DFT results

Mg2La3Sn in No. 65, +2.4% uniaxial strain along [010]
functional: r2SCAN
electronic density of states near the Fermi level (within about 0.2 eV): 0.888 states/eV per atom
energy difference ΔE with respect to the unstrained lattice: 1.906 meV per atom
uniaxial stress (tension positive): 0.765 GPa

Ba2Pb2Sb2O in I4/mmm
functional: revTPSS
electronic density of states near the Fermi level (within about 0.2 eV): 0.178 states/eV per atom

Pt4NiCuGa2 in No. 123
functional: PBEsol
electronic density of states near the Fermi level (within about 0.2 eV): 0.534 states/eV per atom

La2PdAs2 in No. 194, at 0.5 GPa
functional: HSE06
electronic density of states near the Fermi level (within about 0.2 eV): 0.113 states/eV per atom

D022-type Ni3Al
functional: HSE03
electronic density of states near the Fermi level (within about 0.2 eV): 0.575 states/eV per atom
average electron speed at the Fermi level: 3.641 10⁵ m/s
VRH shear modulus G: 68.42 GPa
modulus of elasticity (Hill average): 183.4 GPa
ΔE (vs. Pm-3m phase): 115.8 meV per atom
VRH Poisson's ratio: 0.340
experiment: Ni3Al (L1_2, Pm-3m): shear modulus = 77.8 GPa, Young's modulus = 203.1 GPa, Poisson's ratio = 0.3

TiTaPt2AlCu3 in No. 25, -2% biaxial strain in the (001) plane
functional: PBEsol
electronic density of states near the Fermi level (within about 0.2 eV): 0.626 states/eV per atom
energy difference ΔE with respect to the unstrained lattice: 5.553 meV per atom
average in-plane stress (σxx + σyy)/2 (tensile > 0): -3.082 GPa

PbMoSe3Te in No. 6
functional: SOGGA
electronic density of states near the Fermi level (within about 0.2 eV): 0.658 states/eV per atom

Ti2AlN in No. 194
functional: rSCAN
electronic density of states near the Fermi level (within about 0.2 eV): 0.452 states/eV per atom

MnCoPt2Ni2 in P2/m
functional: r2SCAN
electronic density of states near the Fermi level (within about 0.2 eV): 0.638 states/eV per atom
near-EF spin polarization: -43.04 %
VRH shear modulus G: 81.87 GPa
modulus of elasticity (Hill average): 215.2 GPa
maximum spin magnetic moment on a single atom: 3.814 Bohr magnetons
VRH Poisson's ratio: 0.314

HfN in No. 194, -2.25% uniaxial strain along [0001], other dimensions held
functional: HISS
electronic density of states near the Fermi level (within about 0.2 eV): 0.176 states/eV per atom
energy difference ΔE with respect to the unstrained lattice: 12.02 meV per atom
uniaxial stress (tension positive): -15.33 GPa

NiAs-type ScTe
functional: LAK
electronic density of states near the Fermi level (within about 0.2 eV): 0.820 states/eV per atom

Hf2O in No. 164
functional: LAK
electronic density of states near the Fermi level (within about 0.2 eV): 0.210 states/eV per atom
average electron speed at the Fermi level: 6.812 10⁵ m/s

RhPtCuAl3 in No. 25, on the lattice of NiPtCuAl3
functional: WC
electronic density of states near the Fermi level (within about 0.2 eV): 0.512 states/eV per atom

BaYMn4P4 in No. 123, at 3 GPa
functional: HSE06
electronic density of states near the Fermi level (within about 0.2 eV): 0.280 states/eV per atom
near-EF spin polarization: -30.67 %
maximum spin magnetic moment on a single atom: 4.129 Bohr magnetons

Mn2FeRh2CoAl2 in No. 115
functional: TM
electronic density of states near the Fermi level (within about 0.2 eV): 0.638 states/eV per atom
near-EF spin polarization: 92.78 %
maximum spin magnetic moment on a single atom: 2.968 Bohr magnetons

Nb4W2RhCu in No. 166
functional: HISS
electronic density of states near the Fermi level (within about 0.2 eV): 0.439 states/eV per atom